Within r2SCAN+rVV10, a surface Zr atom (bonded to 6 O, and to C of the adsorbate; 1.6 Å below the adsorbate-free surface's top heavy atom) beside intact adsorbed Pt(MeCp)Me3 on hydroxylated (-111) surface of monoclinic ZrO$_2$ with 4.5 bridging OH groups per nm² (adsorbed at a surface density of 0.75 × 10¹⁴ per cm²) is found to have a shortest bond length Zr-O of 2.00 Å, a longest bond length Zr-O of 2.32 Å and a bond length Zr-C (to the adsorbate) of 2.87 Å.